Within r2SCAN meta-GGA, cubic ScMn₂ in Fd3̄m is found to have an atomic volume of 17 A^3/atom.

Within r2SCAN+rVV10, Na2PbNpCl8 in P2/m is found to have an atomic volume of 28 A^3/atom.